Formula  System  Method  Remark  Nearest-neighbor distance from adsorbate Mo to surface Mo [angstrom]  Shortest C–Mo bond length between adsorbate and surface [angstrom]  Shortest O–Mo bond length between adsorbate and surface [angstrom]  Shortest N–Mo bond length between adsorbate and surface [angstrom]  r<sub>max</sub>(Mo–C), adsorbate-internal bonds [angstrom]  Longest C-C bond length in the adsorbate [angstrom]
MoCp(CO)2(NO) adsorbed on Mo(110) precovered with 4.6 NH per nm²  slab area 1.75 × 10⁻¹⁴ cm² per cell  rev-vdW-DF2  an adsorbed state may be short-lived  2.70  2.15  2.06  2.04  2.37  1.43